Calculated properties

a-SiO$_2$ slab with 4.1 surface OH per nm², MoOCl4 adsorbed, simulation cell cross-section 1.45 nm²
functional: ωB97M-V//r²SCAN+rVV10
remark: not checked against measurements; one patch of a glass that a learned potential made; the slab has a lower form
ΔE$_{ads}$ for the molecularly adsorbed state (negative = stable): -0.99 eV